Calculated properties

crystal, space group, system, functional, computed VBM–CBM gap [eV], measured
BaLa2(Te3O8)(TeO3)2, C2/c, -, hybrid DFT (HSE06), 4.51, -
MnLaSbO₆, P312, -, hybrid DFT (HSE06), 4.34, -
ReRu₅Ca₂₄O₃₆, P-3, -, hybrid DFT (HSE06), 0.88, -
SnBaK₂Te₄, I-42m, -, hybrid DFT (HSE06), 1.72, -
RuSi₂, Cmce, -, DD-RSH-CAM with spin-orbit coupling, 0.76, -
CdLu₂Se₄, Fd-3m, -, hybrid DFT (HSE06), 1.52, -
CdAs2, Pna21, -, hybrid DFT (HSE06), 1.65, "CdAs2 (I4122): band gap 1.0 eV (approximate value, crystalline)"
trigonal kalsilite (AlKSiO₄), -, -, r²SCAN+rVV10, 5.13, -
Nb₇Ga₈PO₃₂, Cm, -, r²SCANh, 4.63, -
AgKTe, Pnma, -, hybrid DFT (HSE06), 1.44, -
ZnRbBr₃, P2₁, -, DD-RSH-CAM with spin-orbit coupling, 7.12, -
Mo₂Hg₂TeO₉, P2₁/c, -, r²SCAN+rVV10, 2.09, -
Cd₂HgS₃, Cc, -, r²SCAN+rVV10, 0.89, -
SnSr₄O₆, Cmce, -, hybrid DFT (HSE06), 4.73, -
CuAg₂₄P₂₃S₂₄, Cm, -, hybrid DFT (HSE06), 0.23, -
Ag₃AsS₄, Pmn2₁, -, hybrid DFT (HSE06), 1.65, -
ReLa₂O₅, I4/m, -, DFT (PBEsol), 0.99, -
AlLiS₂, Pna2₁, start: r²SCAN, GW (G0W0 from r²SCAN), 6.35, -
Sn₃Li₄O₈, R-3m, -, DD-RSH-CAM with spin-orbit coupling, 6.17, -
Be₂PN₃, Cmc2₁, -, DFT (r2SCAN), 5.53, -
ordered Ba₀.₉Ca₀.₁WO₄, I-4, spin-unpolarized, B3LYP, 6.55, -
Cs2SiB4O9, C2, -, hybrid DFT (HSE06), 6.44, -
SnBeAg₂S₄, I-4, -, DD-RSH-CAM with spin-orbit coupling, 2.52, -
Sc6AsS3, P21/m, -, hybrid DFT (HSE06), 0.00, -